Ag2InSnSb2 (R3m) | HSEsol | electronic DOS in a window of about ±0.2 eV centered on the Fermi energy: 0.303 states/eV per atom
ReHf (Pm-3m) | r²SCAN+SOC | electronic DOS in a window of about ±0.2 eV centered on the Fermi energy: 0.711 states/eV per atom | mean Fermi speed: 6.668 10⁵ m/s | orientationally averaged unscreened plasma frequency: 7.412 eV | orientationally averaged ρλ figure of merit: 7.174 10⁻¹⁶ Ω m²